Compound & System & Theory & Remark & Core-level Zr 3d5/2 binding energy (from the vacuum level of the adsorbate-free surface, calibrated to one measured line) [eV] \\
\hline
hydroxylated m-ZrO2(-111) slab with 4.5 bridge-bonded OH per nm² of surface & surface Zr atom (bonded to 6 O, and to O of the adsorbate; 1.3 Å below the adsorbate-free surface's top heavy atom) beside reacted SOCl2 (split into OS (on O and Zr), HCl (with H from the slab, on Zr) and Cl (on Zr)), adsorbed at a surface density of 0.75 × 10¹⁴ per cm² & HSE06 ΔSCF on r2SCAN+rVV10 geometries & its lab check passed, but had no case like this; its calibration, in a metal, may not carry over; other products may be lower; less sure for a transition metal in a compound & 186.50 \\